Simulation summary

When In4 Rh5 Zn1 (P4/mmm) is calculated with r2SCAN, the reflectivity at 450 nm is 46 %, the reflectivity at 550 nm is 51 %, the reflectivity at 633 nm is 53 % and the reflectivity at 650 nm is 53 %. When Tl2HgNpBr6 (R3) is calculated with r²SCAN+U, the V/N is 42.6 Å^3/atom.